Calculated properties

BaCuZnSn [No. 160] was studied in HSE03, where its volume equals 26.5 Å³ per atom.
Within N12, Ge2SSeTe2 [Imm2] is found to have a volume of 24.0 Å³ per atom.
CdIn$_4$P$_4$Se [No. 160] was studied in PET-OMat-S (machine-learned potential), where its volume equals 27.1 Å³ per atom.
ZrSnO$_4$ [No. 65] was studied in optB88-vdW, where its volume equals 12.8 Å³ per atom.
Within PBEsol, ZrCo$_2$As$_2$ [No. 139] is found to have a volume of 14.2 Å³ per atom.
Ru2PtNi [Cmmm] was studied in vdW-DF3-opt2, where its volume equals 13.4 Å³ per atom.
Within MACE-MPA-0 (machine-learned potential), Li3Sc3Ag3Al2Ga [Imm2] is found to have a volume of 17.1 Å³ per atom.
Within PET-OMAD-S (machine-learned potential), WSTe [F-43m] is found to have a volume of 21.8 Å³ per atom.
Y3LuB4 [Cm] was studied in HSE06, where its volume equals 18.0 Å³ per atom.
Within PET-MAD-S 1.6 (machine-learned potential), FrLuSe2 [R-3m] (-0.8% biaxial strain in the (10-10) plane) is found to have a volume of 32.3 Å³ per atom.
Within LDA, Y2NO [R-3m] is found to have a volume of 13.5 Å³ per atom.
BaZnAsH [No. 156] was studied in MACE-MPA-0+D3(BJ) (machine-learned potential), where its volume equals 20.3 Å³ per atom.
Within r2SCAN+D3(BJ), ZnN$_6$ [No. 14] (+0.75% uniaxial strain along [010]) is found to have a volume of 13.5 Å³ per atom.
NaCd$_2$AlSe$_4$ [No. 82] (at 2 GPa) was studied in LDA, where its volume equals 25.5 Å³ per atom.
LiCuGa$_2$Se$_4$ [No. 121] was studied in WC, where its volume equals 22.3 Å³ per atom.
AgCuGa$_2$O$_4$ [No. 187] (at 4.5 GPa) was studied in MACE-MPA-0 (machine-learned potential), where its volume equals 11.6 Å³ per atom.